1. α-Ga2O3 (R-3c), interstitial Pt: DFT-r2SCAN (remark: the guest may have taken a host atom's site) distance from the Pt atom to its nearest neighbour, O (charge +4) 1.97 Å
2. α-beryllium monoxide, Pt replacing Be (PtBe): DD-RSH-CAM distance from the Pt atom to its nearest neighbour, O (charge 0) 2.03 Å, displacement of the Pt atom from the lattice site (charge 0) 0.17 Å, distance from the Pt atom to its nearest neighbour, O (charge -1) 2.07 Å, displacement of the Pt atom from the lattice site (charge -1) 0.08 Å, distance from the Pt atom to its nearest neighbour, O (charge -2) 1.98 Å, displacement of the Pt atom from the lattice site (charge -2) 0.48 Å
3. ZnMgO2 (Pmc21), Pt replacing Zn (PtZn), an ordered alloy: DD-RSH-CAM distance from the Pt atom to its nearest neighbour, O (charge 0) 2.12 Å, displacement of the Pt atom from the lattice site (charge 0) 0.21 Å, distance from the Pt atom to its nearest neighbour, O (charge -1) 2.05 Å, displacement of the Pt atom from the lattice site (charge -1) 0.66 Å, distance from the Pt atom to its nearest neighbour, O (charge -2) 2.02 Å, displacement of the Pt atom from the lattice site (charge -2) 0.92 Å
4. ferroelectric LiTaO3 (R3c), Pt on Ta's site: DFT-HSE06 distance from the Pt atom to its nearest neighbour, O (charge +3) 1.92 Å, displacement of the Pt atom from the lattice site (charge +3) 0.13 Å, distance from the Pt atom to its nearest neighbour, O (charge +2) 1.92 Å, displacement of the Pt atom from the lattice site (charge +2) 0.13 Å, distance from the Pt atom to its nearest neighbour, O (charge +1) 1.90 Å, displacement of the Pt atom from the lattice site (charge +1) 0.10 Å